Computed values

| Formula | Symmetry | System | Functional | Remark | Ea of the net-transport (non-tracer) diffusivity of Lu along b at 300 °C [eV] | log₁₀ of the b-axis Lu diffusivity for net mass transport (not the tracer diffusivity) in cm²/s at 100 °C | log₁₀ of the b-axis Lu diffusivity for net mass transport (not the tracer diffusivity) in cm²/s at 300 °C | log₁₀ of the b-axis Lu diffusivity for net mass transport (not the tracer diffusivity) in cm²/s at 400 °C | pre-exponential factor of the net-transport (non-tracer) diffusion coefficient of Lu along the b axis [cm²/s] | b-axis diffusion activation volume of Lu for net transport, not tracer diffusion [atomic volumes] |
|---|---|---|---|---|---|---|---|---|---|---|
| LuSi | Cmcm, No. 63 | exactly stoichiometric | r2SCAN + transition-state theory with r2SCAN vibrations | this method missed its lab check on diffusion in compounds; a lower path may exist | 5.08 | -68.0 | -44.0 | -37.4 | 5 | 1.53 |